DFT results

Calculations on the reaction Cl* + Hf(NEtMe)4 → NEtMe* + HfCl(NEtMe)3 (Hf(NEtMe)4 = tetrakis(ethylmethylamido)hafnium) on β-Si3N4(0001) with Cl and NH coverages of 6.0 and 6.0 nm⁻² (1.50 nm² surface unit cell) with r²SCAN+rVV10 yield a N–Si bond length of the newly formed bond in the product of 1.71 Å.